MgB2GeN4 (I-42m) was studied in SG4, where its min. optical phonon freq. at Γ (imag. as negative) equals 312.3 1/cm, its mean high-frequency relative permittivity equals 5.414, its n_avg (long-wavelength limit, mean over directions) equals 2.327 and its extraordinary minus ordinary refractive index equals 0.098.
Within r2SCAN+SOC, AlO4W (No. 65) is found to have an electronic density of states near the Fermi level (within about 0.2 eV) of 0.168 states/eV per atom.